{"compound": "β-Si3N4", "space_group": "P63/m", "system": "Ti on Si's site next to a vacancy of N, charge -3, spin 1, on the N site with 3 Si at a mean 1.74 Å, about Cs symmetry, nucleus: Ti with 3 N at 2.02 to 2.11 Å and 2 Si at 2.48 Å, part of the defect and with the most spin", "method": "r²SCAN on HSE06 geometries", "remark": "not checked against measurements; the ground state is unsure", "e²qQ/h of ⁴⁷Ti [MHz]": 40.9}
{"compound": "rutile (titanium dioxide)", "system": "vacancy on the O sublattice (V_{O}), charge +1, spin 1/2, about Cs symmetry, nucleus: Ti with 6 O at 1.87 to 2.02 Å, 2.82 Å from the atom with the most spin", "method": "DD-PBE0 on HSE06 geometries", "remark": "not checked against measurements; the defect's images may have set the spin's place; its structure isn't quite that of the measured centre", "e²qQ/h of ⁴⁷Ti [MHz]": 26.2}
{"compound": "tetragonal strontium titanate", "system": "Cu incorporated on the Ti sublattice (Cu_{Ti}), charge -1, spin 1, about C1 symmetry, nucleus: Ti with 6 O at 1.91 to 2.01 Å, 3.9 Å from the atom with the most spin, mean of 3 alike", "method": "DD-PBE0 on HSE06 geometries", "remark": "not checked against measurements; some of the distortion may be the host's own", "e²qQ/h of ⁴⁷Ti [MHz]": -4.67}
{"compound": "HZO", "space_group": "Pc", "system": "Ti incorporated on the Hf sublattice (Ti_{Hf}), polar orthorhombic phase, Hf and Zr in alternate (001) planes, charge +2, spin 1, about C1 symmetry, nucleus: Ti with 7 O at 1.90 to 2.21 Å, part of the defect, 2.21 Å from the atom with the most spin", "method": "DD-PBE0 on HSE06 geometries", "remark": "not checked against measurements; a lower, rearranged state exists", "e²qQ/h of ⁴⁷Ti [MHz]": 31.8}